Simulation summary

Formula  Symmetry  Functional  Remark  Result
tetragonal NbNI  P4/nmm  r²SCAN+D4  -  energy of formation -0.81 eV per atom
orthorhombic MnFeIr4  Pmmm  r2SCAN meta-GGA  -  net moment 0.00 μB per atom
monoclinic MgFeF6  C2  r²SCAN+U  the magnetic order is undecided  net moment 0.50 μB per atom
monoclinic Ba2PbWO6  P21/c  r2SCAN meta-GGA  -  shear modulus 33.5 GPa; Young's modulus 91 GPa